Calculated properties

Within r²SCAN+rVV10, the reaction Si-N + HCl → Si-Cl + H-N of one molecule with one Si-N bond in a-Si4O5N2 (at one 1.75 Å bond picked for a low transition state, with the attacked Si bonded to 2 O and 2 N, and the leaving N to 3 Si at angles of 115° and 129° to the bond, with the molecule beside it, before it reacts) (remark: a learned potential made the glass) is found to have a Si(attacked)–N(leaving) distance of 1.75 angstrom, a Si···Cl separation of the attacked centre and the guest molecule's Cl of 3.56 angstrom, an interatomic distance between the reacting molecule's Cl and the migrating H of 1.30 angstrom and a N(leaving)–H(transferred) distance of 3.79 angstrom.

The reaction Si-N + HCl → Si-Cl + H-N of one molecule with one Si-N bond in a-Hf2Si2O5N2 (at one 1.75 Å bond picked for a low transition state, with the attacked Si bonded to 2 O and 2 N, and the leaving N to 3 Si at angles of 110° and 120° to the bond, with the molecule beside it, before it reacts) was studied in r²SCAN+rVV10 (remark: a learned potential made the glass; other bonds change too), where its Si(attacked)–N(leaving) distance equals 1.76 angstrom, its Si···Cl separation of the attacked centre and the guest molecule's Cl equals 3.33 angstrom, its interatomic distance between the reacting molecule's Cl and the migrating H equals 1.50 angstrom and its N(leaving)–H(transferred) distance equals 3.68 angstrom.

The reaction Si-N + H2 → Si-H + H-N of one molecule with one Si-N bond in amorphous hydrogenated silicon carbonitride (a-SiCN:H) containing 21 at.% hydrogen (Si46N32C26H28 model) (at one 1.81 Å bond picked as typical, with the attacked Si bonded to 3 N and 1 C, and the leaving N to 3 Si at angles of 113° and 121° to the bond, with the molecule beside it, before it reacts) was studied in r²SCAN+rVV10 (remark: the glass is a bond-switching model; other bonds change too), where its Si(attacked)–N(leaving) distance equals 1.81 angstrom, its distance between the attacked Si and the attacking H of the molecule equals 3.45 angstrom, its internuclear distance r between the attacking and transferred H atoms of the molecule equals 0.74 angstrom and its N(leaving)–H(transferred) distance equals 2.56 angstrom.